Computed values

When Zn5SeS4 (space group I-4m2) is calculated with an optimally tuned hybrid (PBE-based, with a spin-orbit correction), the computed lowest direct band gap minus fundamental band gap from the optimally tuned hybrid is 0.00 eV.